Computed values

According to r²SCAN+SOC, Cd4BeSe5 (I-4) has an intrinsic thermopower at 900 K of -576 μV/K.
According to r²SCAN+SOC, cubic SrSi2 (remark: The undoped crystal's own electrons and holes change the coefficient by 10 μV/K or more up to 10²⁰ per cm³ at 300 K, up to 10²⁰ at 600 K and up to 10²⁰ at 900 K, and the second set's often at heavier doping and lower temperature too. Those values hang on the overlap, and on giving electrons and holes the same relaxation time. r2SCAN can close a real gap. HSE06 gives these bands a gap of 0.05 eV) has an intrinsic thermopower at 300 K of 44 μV/K, an intrinsic thermopower at 600 K of 62 μV/K and an intrinsic thermopower at 900 K of 62 μV/K.
At the HSE06+SOC level, Mo2Se3S (P3m1) shows an intrinsic thermopower at 600 K of -186 μV/K and an intrinsic thermopower at 900 K of -113 μV/K.
At the HSE06+SOC level, Sc2Te3 (C2/m) shows an undoped Seebeck coefficient along the best-conducting direction at 300 K of 28 μV/K, an undoped Seebeck coefficient along the best-conducting direction at 600 K of 8 μV/K, an undoped Seebeck coefficient along the best-conducting direction at 900 K of -3 μV/K, a 300 K undoped thermopower along the axis of second-highest σ of 48 μV/K, a 600 K undoped thermopower along the axis of second-highest σ of 11 μV/K and a 900 K undoped thermopower along the axis of second-highest σ of 10 μV/K.
At the r²SCAN+SOC level, Ag2TiO3 (C2/c) (remark: The holes are so heavy that they may hop rather than move in bands, which the calculation assumes) shows an intrinsic thermopower at 900 K of -746 μV/K.
According to r²SCAN+SOC, HgGeSe (P3m1) (remark: The undoped crystal's own electrons and holes change the coefficient by 10 μV/K or more up to 10¹⁹ per cm³ at 300 K, up to 10²⁰ at 600 K and up to 10²⁰ at 900 K, and the second set's often at heavier doping and lower temperature too. Those values, of which some even have their sign reversed, hang on the gap, and on giving electrons and holes the same relaxation time. r2SCAN usually makes a gap too narrow. HSE06 gives these bands a gap of 0.20 eV) has an intrinsic thermopower at 300 K of -38 μV/K, an intrinsic thermopower at 600 K of -42 μV/K and an intrinsic thermopower at 900 K of -48 μV/K.
At the r²SCAN+SOC level, Al2GeSe (I-42d) shows an intrinsic thermopower at 900 K of -299 μV/K.
At the r²SCAN+SOC level, InSe3 (P1) (remark: The undoped crystal's own electrons and holes change the coefficient by 10 μV/K or more up to 10¹⁹ per cm³ at 900 K, and the second set's often at heavier doping and lower temperature too. Those values, of which some even have their sign reversed, hang on the gap, and on giving electrons and holes the same relaxation time. r2SCAN usually makes a gap too narrow. HSE06 gives these bands a gap of 1.40 eV) shows an intrinsic thermopower at 600 K of -470 μV/K and an intrinsic thermopower at 900 K of -326 μV/K.